First-principles data

Q: What does hybrid DFT (HSE06) give for interstitial hydrogen in amorphous Ga2O3 (averaged across sites) (remark: a learned potential made the glass; not checked against measurements; in r2SCAN it would probably ionise first at some sites)?
A: The lowest saddle-point energy relative to the initial site for one H hop between metals, q = -1 is 0.89 eV.

Task: estimate the r²SCAN+rVV10 result for the •Si≡C3 defect near the SiO2/4H-SiC(1-100) interface (0.2 Å into the 4H-SiC from interface 1, total charge 0, reaction: Si• + H2 → Si-H + H) (remark: one path at one site in one model; the end was held apart, and is no minimum; the same calculation in HSE06 missed its lab check).
Answer: formation energy of the final state from the neutral dangling bond and gas-phase H2 0.77 eV

Q: What does DFT (r2SCAN) give for gallium-doped Hf0.5Zr0.5O2 in the polar Pca2_1 phase, Ga on 6.25% of cation sites with compensating V_O on 1.56% of O sites ((001) thin film, in-plane biaxial strain -2%, one Hf15Zr15Ga2O63 quasirandom supercell, homogeneous ferroelectric switching with the path passing through the tetragonal polymorph) (remark: not checked against measurements)?
A: The activation barrier for ferroelectric switching is 54.4 meV per formula unit, the ΔE between final and initial polarization states, E_final − E_initial, with dopants kept on their original sites is 38.5 meV per formula unit and the P_s along c (ΔP/2) is 50.9 μC/cm2.

Q: What does DFT (r2SCAN) give for F_i defect in amorphous In-Ga-Zn oxide, cation ratio In:Ga:Zn = 1:1:4 (charge -1, as a fluoride ion, with F bonded to Zn at 2.04 Å, Zn at 2.26 Å, Zn at 2.43 Å, In at 2.50 Å) (remark: a learned potential made the glass)?
A: The maximum harmonic wavenumber ν̃_max of the defect atoms, host held fixed is 335 cm^-1 and the Bader charge of that F is -0.81 e.

Q: What does r²SCAN+rVV10 give for an O atom (bonded to C) of gaseous benzaldehyde (in the isolated-molecule limit)?
A: The O-C bond distance is 1.21 Å.

Q: What does r²SCAN+rVV10 give for the reaction 1/2 H2(g) → H(surface) on H-covered Ge(100) at 6.3 H atoms/nm², starting from the clean p(2×2) buckled-dimer surface (1.28 nm² slab cell) (remark: this method missed its lab check on metals)?
A: The mean differential reaction energy over the range from zero to this coverage is -0.66 eV and the mean reaction energy between 4.7 nm⁻² and this coverage is -0.70 eV.

Task: estimate the ωB97X-D3(BJ) result for the gas-phase reaction CH3CH2SH + Si(NH2)4 → NH3 + Si(NH2)3(SCH2CH3) (second reactant: a molecular model of an amino group; surface modeled: silicon nitride).
Answer: interatomic distance R(H-N) of the newly created bond in the first product 1.01 Å, BO_Mayer(H–N) of the new bond in product 1 1.00, interatomic distance R(Si-S) of the newly created bond in the second product 2.13 Å, Si–S Mayer bond order in the second product (new bond) 1.13 and Hirshfeld atomic charge of Si in the second reaction product 0.41 e

Q: What does ωB97M-V//ωB97X-D3(BJ) give for the gas-phase dissociation Ir(MeCp)⁺ → Ir⁺ + MeCp (remark: not checked against measurements; includes a large, rough spin-orbit shift; a ground state's spin is unsure)?
A: The 0 K dissociation energy is 5.50 eV.

Task: estimate the DFT (r2SCAN) result for MnP-type NiSi(010) with one surface Si vacancy per cell (simulation cell covering 114 Å² of surface) (remark: not checked against measurements).
Answer: share of surface-reflected electrons that conserve k∥ 0.63 and fraction of electron reflection that is interband 0.43

Task: estimate the r²SCAN+rVV10 result for anatase TiO2 with 1 La for Ti and 1 Sb for Ti in 8 formula units (lowest arrangement found, stress-free, space group P1) (remark: not checked against measurements).
Answer: smallest lattice constant 3.781 Å, second-largest lattice parameter 3.861 Å, largest lattice constant 10.433 Å, volume per f.u. 38.07 Å³ and maximum ionic displacement relative to the ideal sites 0.76 Å

Task: estimate the r²SCAN + transition-state theory with a kT/h prefactor result for O vacancy in the vicinity of the a-InGaZnO4/a-Al2O3 interface (0.6 Å into the amorphous Al2O3 from interface 1, total charge +2, reaction: H in the O vacancy + H on a nearby anion → the vacancy + H2) (remark: one path at one site in one model; not checked against measurements).
Answer: lg(k_f/s⁻¹), ZPE-corrected, at 125 °C -2.2, lg(k_f/s⁻¹), ZPE-corrected, at 400 °C 4.2, log10(k_rev/s⁻¹) with zero-point energy correction at 125 °C 5.1 and log10(k_rev/s⁻¹) with zero-point energy correction at 400 °C 8.5

Q: What does DD-PBE0 on HSE06 geometries give for a nitrogen–nitrogen defect pair (N(O)–N(O)) in monoclinic HfO2 in P2_1/c, monoclinic (charge +1, spin 1/2, on the O site with 3 Hf at a mean 2.08 Å and the O site with 3 Hf at a mean 2.08 Å, about C1 symmetry, nucleus: Hf with 6 O at 2.04 to 2.26 Å and 1 N at 2.19 Å, 3.04 Å from the atom with the most spin)?
A: The Voronoi spin population of the atom is 0.036 electrons.

Task: estimate the DFT (r2SCAN) result for GaAs in F-43m, cubic (shear plane (111), shear direction [11-2], remaining stresses zero).
Answer: E_strain at shear strain γ = 21% 97.8 meV atom⁻¹, E_strain at shear strain γ = 24.5% 127.4 meV atom⁻¹, E_strain at shear strain γ = 28% 158.8 meV atom⁻¹, E_strain at shear strain γ = 31.5% 191.4 meV atom⁻¹, E_strain at shear strain γ = 35% 224.6 meV atom⁻¹ and E_strain at shear strain γ = 38.5% 257.7 meV atom⁻¹

Task: estimate the hybrid DFT (HSE06) result for a molybdenum-for-aluminum substitution in MgAl2O4 spinel in Fd-3m, cubic.
Answer: Mo–O nearest-neighbour bond length for charge +3 1.89 Å, displacement of Mo from the lattice site in charge state +3 0.00 Å, Mo–O nearest-neighbour bond length for charge +2 1.90 Å, displacement of Mo from the lattice site in charge state +2 0.00 Å, Mo–O nearest-neighbour bond length for charge +1 2.00 Å and displacement of Mo from the lattice site in charge state +1 0.00 Å

Q: What does DFT (r2SCAN) give for oxygen vacancy near the interface of silicon (110) with SiO2 (2-coordinated site (all Si) in amorphous SiO2, 0.6 Å away from interface 2) (remark: one site in one model; shallow levels aren't counted)?
A: The charge state of lowest formation energy over the whole Si band gap is 0.00 e.

Q: What does LC-ωPBE-D3(BJ)/SMD//B3LYP-D4 give for the aqueous cleavage of the Si-Si bond of SiF-Si at a corner of a ten-atom cage cut from silicon and capped with H, as on a (111) face (a cluster model of silicon) by water (3 further explicit waters, in pure water, an alternative to the lowest path found, associative path) (remark: this method missed its lab check; rough, as a constrained structure stands in for a saddle)?
A: The activation free energy at 25 °C (largest rise from the reactants or any earlier minimum) is 130.5 kJ/mol.

Task: estimate the transition-state theory on r²SCAN+rVV10 result for the reaction C4H9S* + H2 → BuSH + H* at a full inhibitor layer of butanethiol (bound by BuSH → C4H9S* + ½ H2; 5.7 per nm²) on clean Ru(0001) (at a gas pressure of 10 Pa, in a 1.57 nm² simulation cell) (remark: this method missed its lab check on layers' densities and losses; a higher saddle may lie on the way; a lower path may exist; the loss may only thin the layer; the saddle may be that of another motion).
Answer: log10 of the net turnover frequency in s⁻¹ at 150 °C, neglecting competing reactions -9.9, log10 of the net turnover frequency in s⁻¹ at 250 °C, neglecting competing reactions -6.2, log10 of the net turnover frequency in s⁻¹ at 350 °C, neglecting competing reactions -3.9 and log10 of the net turnover frequency in s⁻¹ at 450 °C, neglecting competing reactions -2.3

Q: What does LAK on r²SCAN geometries give for an In atom (bonded to 6 O; 3.94 Å from the defect) at an O vacancy holding one H (charge -1; as H on metal; the missing O was bonded to 2 In and 2 Zn; nearest metals Ga at 1.6 Å, In at 1.6 Å, Zn at 2.1 Å, Ga at 3.2 Å and Zn at 3.4 Å) in amorphous 3:1:1 indium-gallium-zinc oxide (remark: such values missed their lab check, which had only other elements; a learned potential made the glass; it may ionize in a larger cell; metals trap two of the electrons, and in HSE06 such forms are almost never as stable as charge +1)?
A: The quadrupole coupling constant C_Q of ¹¹⁵In is -123 MHz.

Task: estimate the transition-state theory on rev-vdW-DF2//r²SCAN+rVV10 result for the reaction [C2H3O2]* + RuCp2 → C5H5* + [C2H3O2]Ru(C5H5) (RuCp2 = bis(cyclopentadienyl)ruthenium) at a full inhibitor layer of acetic acid (bound by AcOH + OH* → C2H3O2* + H2O; 3.4 per nm²) on amorphous SiO2 with 4.1 OH per 100 Å² of surface (at a gas pressure of 10 Pa, in a 1.45 nm² simulation cell) (remark: not checked against measurements; from a constrained structure, not a true saddle; one patch of a glass that a learned potential made; the separated products may be too high; the slab has a lower form; with estimated vibrations).
Answer: log10 of the net turnover frequency in s⁻¹ at 150 °C, neglecting competing reactions -39.4, log10 of the net turnover frequency in s⁻¹ at 250 °C, neglecting competing reactions -32.0 and log10 of the net turnover frequency in s⁻¹ at 350 °C, neglecting competing reactions -27.0

Q: What does rev-vdW-DF2 give for the band of the Si-O stretch of O bonded to two In and Si (one mode per cell) at the reacting site after the step O-H* + SiMe3(NMe2) → O-SiMe3* + HNMe2 on bixbyite In2O3(111) hydroxylated to 3.4 bridging OH groups per nm² (1.8 nm² per periodic cell) (remark: the product may have lower forms)?
A: The average length of the stretching bonds is 1.657 Å.

Task: estimate the scalar-relativistic ωB97M-V result for an isolated system of one neutral zirconium atom and one neutral xenon atom (lowest state found, referenced to the free atoms) (remark: not checked against measurements).
Answer: interatomic potential at 0.35 Å 8383.7 eV, interatomic potential at 0.4 Å 5753.6 eV, interatomic potential at 0.45 Å 4131.0 eV, interatomic potential at 0.5 Å 3076.9 eV, interatomic potential at 0.6 Å 1781.8 eV and interatomic potential at 0.7 Å 1045.2 eV

Task: estimate the r²SCAN + one-dimensional multiphonon theory with HSE06 coupling result for an oxygen monovacancy in cubic Y2O3 in Ia-3, cubic (total magnetic moment 0 μB for q = +2 and 1 μB for q = +1) (remark: from an extrapolated curve; other routes probably dominate; such values missed their lab check badly, and real capture can be far faster).
Answer: direct NMP electron capture cross section, 300 K, charge state +2 6.1e-18 cm²

Task: estimate the r²SCAN+rVV10 result for the reaction Si-CH3 + HF → Si-F + CH4 of one molecule with one Si-CH3 bond in OSG (SiCOH) with one methyl group per Si atom (modeled as Si22C22O33H66) (at the saddle point for one representative bond, initial d(Si–C) = 1.84 Å, attacked Si bound to 3 O + 1 C, leaving C to 3 H + 1 Si, initial angles to the bond at C = 110°, 111°, 112°) (remark: the glass is a bond-switching model).
Answer: imaginary frequency ω_i of the unstable mode in an otherwise rigid glass 685 cm^-1, separation between the Si under attack and the departing C 2.08 Å, Si(attacked)–F(molecule) distance 1.99 Å, distance between the attacking molecule's fluorine and the transferring hydrogen 1.24 Å and leaving C–transferred H separation 1.29 Å

Q: What does hybrid DFT (HSE06) give for a Si vacancy near the interface of pseudomorphic Si0.5Ge0.5 on Si(001) (7.7 Å into the Si0.5Ge0.5 from interface 1, at a site bonded to 2 Ge + 2 Si, Fermi level at the VBM of Si0.5Ge0.5, against Si) (remark: one site in one model; not checked against measurements)?
A: The formation energy, charge state 0 is 3.03 eV, the formation energy, charge state -1 is 3.43 eV and the formation energy, charge state -2 is 4.08 eV.

Task: estimate the PBE0-D3(BJ) on r²SCAN+rVV10 geometries result for one HF molecule in sp²-bonded a-BN (most stable site in a single supercell, center 2.66 Å from the nearest unperturbed host atom, shortest guest–host distance d(H–N) = 1.68 Å) (remark: not checked against measurements; the glass is a bond-switching model; for the intact gas, which may also react with the glass).
Answer: E(host + dissolved gas) − E(host) − E(free gas) -0.54 eV

Task: estimate the r²SCAN+rVV10 result for antipolar orthorhombic (Pbca) Hf0.5Zr0.5O2 with Dy on 18.8% of the cation sites and compensating vacancies on 4.69% of the O sites (stress-free, one quasi-random Hf13Zr13Dy6O61 cell) (remark: not checked against measurements; the polar phase is strongly distorted; a more distorted form of the stress-free polar phase is lower; the antipolar phase is strongly distorted; a more distorted form of the stress-free antipolar phase is lower).
Answer: ΔE vs. Pca2_1 -23.0 meV per formula unit

Task: estimate the r²SCAN+rVV10 result for barium-doped ZrO2 in the polar Pca2_1 phase, Ba on 3.12% of cation sites with compensating V_O on 1.56% of O sites (coherent with the (111) plane of the polar phase at -1% biaxial strain, in its own most stable orientation, one SQS supercell (Zr31BaO63)).
Answer: average QTAIM atomic charge of Ba 1.53 e, average QTAIM atomic charge of Zr 2.68 e and average QTAIM atomic charge of O -1.34 e

Task: estimate the CCSD(T)//ωB97X-D3(BJ) result for C2H3⁻ formation by dissociative electron capture in gaseous AlH2(vinyl) with loss of neutral AlH2 (remark: not checked against measurements).
Answer: reaction threshold energy from thermochemistry at 0 K 3.23 eV

Task: estimate the r²SCAN+rVV10 result for the reaction Si-O + H2O → Si-OH + H-O of one molecule with one Si-O bond in amorphous Na2Si2O5 (at one 1.67 Å bond picked for a low product, with the attacked Si bonded to 4 O, and the leaving O to 2 Si and 1 Na at angles of 92° and 150° to the bond, with the molecule beside it, before it reacts) (remark: a learned potential made the glass; other bonds change too).
Answer: separation between the Si under attack and the departing O 1.67 Å, Si(attacked)–O(molecule) distance 3.19 Å, distance between the attacking molecule's oxygen and the transferring hydrogen 0.98 Å and leaving O–transferred H separation 2.53 Å

Task: estimate the DFT (r2SCAN) result for Zn at the Rh(111)/β-Si3N4(0001) coincidence interface (substitution at the most open Rh site, coverage one solute per 1.56 nm², 25 and 3 surface cells matched, relative rotation 30°, Si3N4 strained 2% and 2%) (remark: not checked against measurements; an idealized interface, with no sites tried inside the Si3N4).
Answer: segregation energy from substitutional solution in bulk rhodium (negative when the solute is bound) -0.54 eV

Task: estimate the HSE06 (relaxed in HSE06) result for a single N-for-O substitution in an amorphous oxide with cation composition In:Ga:Zn = 5:1:3 (local environment of the original O: three In–O bonds (2.07, 2.23, 2.34 Å), one Zn–O bond (2.15 Å)) (remark: a learned potential made the glass; not checked against measurements, and a related check on crystals missed; the RPA puts such levels lower in energy; one site in one model; may include the glass's own relaxation).
Answer: E_c − ε(+/−) 0.45 eV

Task: estimate the DFT (PBEsol) result for La4Rh3 in I-43d (r2SCAN structure).
Answer: resistivity–mean free path product, constant-λ approximation 24.7 ×10⁻¹⁶ Ω m²